layered hexagonal ZnO doped with 8.33 cat% Ca, held flat, Zn₄₄Ca₄O₄₈ SQS supercell, one configuration, coherent with wurtzite (0001) at +1% biaxial strain by r²SCAN+rVV10 (remark: not checked against measurements) -> energy relative to the wurtzite film 171.1 meV per formula unit
AlN with dual cation substitution by Mg (8.33%) and Zr (8.33%) in the layered-hexagonal (h-BN-type) phase, layers held planar, Al₄₀Mg₄Zr₄N₄₈ SQS supercell, one configuration, coherent with wurtzite (0001) at -3% biaxial strain by DFT (LDA) (remark: not checked against measurements) -> energy relative to the wurtzite film 533.3 meV per formula unit
AlN in the flat-layer P6_3/mmc-type hexagonal structure (planarity imposed), cation sites 6.25% occupied by Hf and 2.08% vacant for charge neutrality, Al₄₄Hf₃N₄₈ SQS supercell, one configuration, coherent with wurtzite (0001) at +1% biaxial strain by r²SCAN+rVV10 (remark: not checked against measurements) -> energy relative to the wurtzite film 286.0 meV per formula unit
layered hexagonal ZnO doped with 25 cat% Be, held flat, Zn₃₆Be₁₂O₄₈ SQS supercell, one configuration, coherent with wurtzite (0001) at -3% biaxial strain by DFT (r2SCAN) (remark: not checked against measurements) -> energy relative to the wurtzite film 280.5 meV per formula unit
layered hexagonal (held flat) GaN with Zn on 8.33% of the cation sites and Si on 8.33% of the cation sites, clamped to the wurtzite phase's (0001) plane at 0% biaxial strain, one quasi-random Ga40Zn4Si4N48 cell by HSE06 on r²SCAN+rVV10 geometries (remark: not checked against measurements) -> energy relative to the wurtzite film 558.0 meV per formula unit
AlN with dual cation substitution by Zn (8.33%) and Hf (8.33%) in the layered-hexagonal (h-BN-type) phase, layers held planar, Al₄₀Zn₄Hf₄N₄₈ SQS supercell, one configuration, coherent with wurtzite (0001) at +3% biaxial strain by DFT (PBEsol) (remark: not checked against measurements) -> energy relative to the wurtzite film 141.2 meV per formula unit
AlN with dual cation substitution by Mg (8.33%) and Ti (8.33%) in the layered-hexagonal (h-BN-type) phase, layers held planar, Al₄₀Mg₄Ti₄N₄₈ SQS supercell, one configuration, coherent with wurtzite (0001) at +1% biaxial strain by DFT (PBEsol) (remark: not checked against measurements) -> energy relative to the wurtzite film 215.0 meV per formula unit
AlN with dual cation substitution by Zn (16.7%) and Si (16.7%) in the layered-hexagonal (h-BN-type) phase, layers held planar, Al₃₂Zn₈Si₈N₄₈ SQS supercell, one configuration, coherent with wurtzite (0001) at -1% biaxial strain by DFT (PBEsol) (remark: not checked against measurements) -> energy relative to the wurtzite film 535.9 meV per formula unit
layered hexagonal (held flat) AlN with O on 6.25% of the anion sites and compensating vacancies on 2.08% of the cation sites, clamped to the wurtzite phase's (0001) plane at +3% biaxial strain, Al47N45O3 cell by r²SCAN+rVV10 (remark: not checked against measurements) -> energy relative to the wurtzite film 194.3 meV per formula unit
AlN with dual cation substitution by Mg (8.33%) and Si (8.33%) in the layered-hexagonal (h-BN-type) phase, layers held planar, Al₄₀Mg₄Si₄N₄₈ SQS supercell, one configuration, coherent with wurtzite (0001) at +3% biaxial strain by DFT (PBEsol) (remark: not checked against measurements) -> energy relative to the wurtzite film 178.3 meV per formula unit
layered hexagonal (held flat) ZnO with Be on 8.33% of the cation sites, clamped to the wurtzite phase's (0001) plane at +1% biaxial strain, one quasi-random Zn44Be4O48 cell by DFT (PBEsol) (remark: not checked against measurements) -> energy relative to the wurtzite film 201.5 meV per formula unit
AlN with dual cation substitution by Zn (16.7%) and Hf (16.7%) in the layered-hexagonal (h-BN-type) phase, layers held planar, Al₃₂Zn₈Hf₈N₄₈ SQS supercell, one configuration, coherent with wurtzite (0001) at -3% biaxial strain by DFT (PBEsol) (remark: not checked against measurements) -> energy relative to the wurtzite film 488.4 meV per formula unit
Al₀.₇₅Sc₀.₂₅N in the flat-layer P6_3/mmc-type hexagonal structure (planarity imposed), cation sites 6.25% occupied by Zr and 2.08% vacant for charge neutrality, Al₃₂Sc₁₂Zr₃N₄₈ SQS supercell, one configuration, coherent with wurtzite (0001) at +3% biaxial strain by DFT (PBEsol) (remark: not checked against measurements) -> energy relative to the wurtzite film 34.0 meV per formula unit
layered hexagonal (held flat) ZnO with Cd on 8.33% of the cation sites, clamped to the wurtzite phase's (0001) plane at -3% biaxial strain, one quasi-random Zn44Cd4O48 cell by r²SCAN+rVV10 (remark: not checked against measurements) -> energy relative to the wurtzite film 367.9 meV per formula unit
AlN with dual cation substitution by Ca (16.7%) and Si (16.7%) in the layered-hexagonal (h-BN-type) phase, layers held planar, Al₃₂Ca₈Si₈N₄₈ SQS supercell, one configuration, coherent with wurtzite (0001) at +2% biaxial strain by DFT (r2SCAN) (remark: not checked against measurements) -> energy relative to the wurtzite film 373.9 meV per formula unit
layered hexagonal ZnO doped with 25 cat% Ca, held flat, Zn₃₆Ca₁₂O₄₈ SQS supercell, one configuration, coherent with wurtzite (0001) at 0% biaxial strain by r²SCAN+rVV10 (remark: not checked against measurements) -> energy relative to the wurtzite film 154.7 meV per formula unit
Al₀.₇₅Sc₀.₂₅N in the flat-layer P6_3/mmc-type hexagonal structure (planarity imposed), cation sites 6.25% occupied by Si and 2.08% vacant for charge neutrality, Al₃₂Sc₁₂Si₃N₄₈ SQS supercell, one configuration, coherent with wurtzite (0001) at 0% biaxial strain by DFT (LDA) (remark: not checked against measurements) -> energy relative to the wurtzite film 241.3 meV per formula unit
layered hexagonal Al₀.₆₇Sc₀.₃₃N doped with 16.7 cat% Y, held flat, Al₂₄Sc₁₆Y₈N₄₈ SQS supercell, one configuration, coherent with wurtzite (0001) at +3% biaxial strain by HSE06 on r²SCAN+rVV10 geometries (remark: not checked against measurements) -> energy relative to the wurtzite film 64.1 meV per formula unit